| Formula | Case | Method | Remark | Electric quadrupole interaction constant C_Q(⁶⁷Zn) [MHz] | η (EFG) |
|---|---|---|---|---|---|
| amorphous InGaZnO4 (cooled at 3 K/ps) | Zn atom (bonded to 4 O at 1.89 to 2.09 Å), defect-free, quenched sample 2 | r2SCAN meta-GGA | such values missed their lab check; a learned potential made the glass | 21.4 | 0.73 |